DFT results

Co2FeMn (Fm-3m) by DFT-r2SCAN → in-plane strain for the best simple symmetry-conserving match to (001)-oriented MgAl2O4 0.5 %